Simulation summary

* SiSeO (P31): r2SCAN Θ<sub>D</sub> (elastic) 356.6 K